DFT results

HISS run on 2H-aluminium nitride, Zn_Al-V_N complex, total magnetization (μB): 1 for q = -1, 0 for q = -2 (remark: such values missed their lab check) finished: relaxation energy (charge -1, from the geometry of charge -2) = 0.86 eV, Huang Rhys factor (charge -1, from the geometry of charge -2) = 18, effective phonon energy (charge -1, along the -1/-2 configuration coordinate) = 42 meV, relaxation energy (charge -2, from the geometry of charge -1) = 0.83 eV, Huang Rhys factor (charge -2, from the geometry of charge -1) = 16, effective phonon energy (charge -2, along the -1/-2 configuration coordinate) = 43 meV